Computed values

Crystal, System, Theory, Remark, Result
m-HfO2, "complex of Ti replacing Hf and Ba replacing Hf, charge -3, spin 1/2, about C1 symmetry, nucleus: O with 3 Hf at 2.00 to 2.18 Å, 2.96 Å from the atom with the most spin", r2SCAN on HSE06 geometries, in a test radical the isotropic part was over 25% off the all-electron value, isotropic part of the ¹⁷O hyperfine tensor -5.99 MHz; anisotropic part b of the ¹⁷O hyperfine interaction (A∥ = a_iso + 2b) -1.34 MHz
corundum (Al2O3), "complex of La replacing Al and Ga replacing Al, charge -1, spin 1/2, about C1 symmetry, nucleus: O with 3 Al at 1.84 to 1.97 Å, 2.28 Å from the atom with the most spin", PBEsol on HSE06 geometries, this charge is never the stable one, isotropic part of the ¹⁷O hyperfine tensor -49.0 MHz; anisotropic part b of the ¹⁷O hyperfine interaction (A∥ = a_iso + 2b) -4.93 MHz; CQ(¹⁷O) 2.64 MHz; N↑ − N↓ in the atom's Voronoi cell 0.038 electrons